Calculated properties

When a C atom (in C4H11O3P; bonded to 2 H, C and P) of reacted BuPO3H2 (bonded to the surface, from which Cl came loose) on dimerized Si(100) (2×1) with a monolayer of Cl, one on each dimer atom (adsorbate coverage of 0.42 per nm²) is calculated with r2SCAN+rVV10 (remark: other products may be lower), the smallest bond length d(C–H) is 1.09 Å, the max. C-H bond distance is 1.10 Å, the internuclear distance of the carbon-carbon bond is 1.53 Å, the C–P bond length is 1.77 Å and the Δz above the uppermost heavy atom of the adsorbate-free surface is 2.4 Å.

We ran r2SCAN+rVV10 on a C atom (bonded to 2 H, C and S) of intact adsorbed EtSH on clean Pd(111) surface (adsorbate coverage of 0.95 per nm²) and found that its smallest bond length d(C–H) is 1.09 Å, its max. C-H bond distance is 1.10 Å, its internuclear distance of the carbon-carbon bond is 1.51 Å, its C–S bond length is 1.84 Å and its Δz above the uppermost heavy atom of the adsorbate-free surface is 3.1 Å.

We ran r2SCAN+rVV10 on a C atom (in C8H19N2Ta; bonded to 2 H, N and C; one of 2 alike) of the adsorbed product of the step O-H* + O-Ta(NtBu)(NEt2)2* → (O)2Ta(NtBu)(NEt2)* + HNEt2 (earlier: Ta(NtBu)(NEt2)3 binds at O-H and loses NEt2 as HNEt2) on a-InGaZnO4 (6.9 OH/nm²) (adsorbate coverage of 0.86 per nm²) (remark: one small patch, and a learned potential made the glass; the surface is metastable, as it has a lower form; the product may have lower forms) and found that its smallest bond length d(C–H) is 1.09 Å, its max. C-H bond distance is 1.10 Å, its C–N bond length is 1.47 Å, its internuclear distance of the carbon-carbon bond is 1.52 Å and its Δz above the uppermost heavy atom of the adsorbate-free surface is 3.7 Å.

We ran r2SCAN+rVV10 on a surface C atom (bonded to 3 H, and to N of the adsorbate; 1.0 Å below the adsorbate-free surface's top heavy atom) beside reacted NH (turned into CH4N (with CH3 from the slab, on Si)) on low-cristobalite SiO2 (101) facet carrying trimethylsilyloxy groups at 2.4/nm² and OH at 2.4/nm² (adsorbate coverage of 0.61 per nm²) (remark: one of several forms of this termination; other products may be lower) and found that its smallest bond length d(C–H) is 1.09 Å, its max. C-H bond distance is 1.10 Å and its C–N bond length to the adsorbate is 1.47 Å.

We ran r2SCAN+rVV10 on a C atom (in C12H33N4Zr; bonded to 3 H and N; C-N 1.45 Å) of reacted Zr(NEtMe)4 (turned into C12H33N4Zr (with H from the slab, on O)) on (0001) face of beta-Si3N4 bearing 6.0 OH and 6.0 NH species per square nanometre (adsorbate coverage of 0.67 per nm²) (remark: the surface is metastable, as it has a lower form; other products may be lower) and found that its smallest bond length d(C–H) is 1.09 Å, its max. C-H bond distance is 1.10 Å and its Δz above the uppermost heavy atom of the adsorbate-free surface is 5.1 Å.